Computed values

According to DFT-r2SCAN, HfGaAl in P4/nmm has a lattice parameter a of 3.863 angstrom, a unit-cell parameter c of 6.962 angstrom, a density ρ of 8.796 g/cc, a mean nearest-neighbour distance of 2.702 angstrom and a minimum interatomic distance of 2.697 angstrom.